Computed values

compound	symmetry	system	functional	remark	result	expt.
Sc2Au2Cd3	R-3m	biaxially strained by -1.2% in the (0001) plane	DFT-PBEsol	-	density of states within about 0.2 eV of the Fermi level 0.431 states/eV per atom; energy relative to the unstrained cell 3.828 meV/atom; mean in-plane stress, positive in tension -2.448 GPa	-
Ga2AlTe4	Aem2	-	DFT-PBEsol	-	volume 31 Å³ per atom	-
ordered NiZr0.5Ti0.5	C2/m	7.5 GPa	hybrid DFT (HSE06)	-	computed band gap 0.0 eV	-
carbon diselenide (CSe2)	P4_2/mnm	3 GPa	hybrid DFT (HSE06)	-	computed smallest direct gap 2.268 eV	-
dimolybdenum carbide (Mo2C)	Pnma	with the lattice vectors of Nb2C	DFT (r2SCAN)	-	computed band gap 0.0 eV	unstrained MoC0.5 (alloy, β, hexagonal, P63/mmc): band gap = 0 eV (a metal, no gap)
XeC2O4F2	C2/m	0.5 GPa	HSE06+D3(BJ)	without LO-TO splitting	highest zone-center phonon 2419 cm⁻¹	-
Cu4ZnHgSn2Se6Te2	Cm	-3% [010] uniaxial strain	HSE03	-	computed smallest direct gap 0.194 eV	-
ReTi2S2Se4	P3m1	-	SOGGA	-	density of states within about 0.2 eV of the Fermi level 0.406 states/eV per atom	-
ordered AuTe0.5S0.5	Cmc2_1	-	MACE-MPA-0 (machine-learned potential)	-	bulk modulus 26 GPa	-
TaTcIrAl	F-43m	-	PBEsol+DMFT	-	largest lasting moment of a d shell in the paramagnet 0.000 μB; largest instantaneous moment of a d shell 1.559 μB; mass enhancement of the quasiparticles 1.032	-
Zr5Zn2Al	I4/mmm	-	optB88-vdW	doubtful: it includes the strain energy of another functional's geometry	formation energy -0.3 eV per atom	-
iron monoboride (FeB)	P-6m2	-	r²SCAN+rVV10	-	density of states within about 0.2 eV of the Fermi level 0.401 states/eV per atom; mean Fermi velocity 3.957 10⁵ m/s	-
C3H5N3O8	Cmc2_1	under biaxial strain of -1.5% in the (001) plane, other dimensions fixed	rVV10	-	energy relative to the unstrained cell 0.729 meV/atom; mean in-plane stress, positive in tension -0.804 GPa	-
NbMo6Cr	Cmmm	-	optB88-vdW	-	density of states within about 0.2 eV of the Fermi level 0.676 states/eV per atom	-
indium(I) oxide (In2O)	R-3m	-	vdW-DF-cx	doubtful: it includes the strain energy of another functional's geometry	formation energy -0.7 eV per atom	-
La3In2Ga	P-3m1	biaxially strained by +0.8% in the (11-20) plane	DFT-PBEsol	-	computed band gap 0.0 eV	-